Cu2 Ni1 Pt1 [No. 119], Vac_Pt^{0} center, supercell size: 32 atoms / PBEsol+DMFT / largest screened d-shell local moment in the paramagnetic phase: 0.458 Bohr magnetons / maximum instantaneous local moment of a d shell: 1.026 Bohr magnetons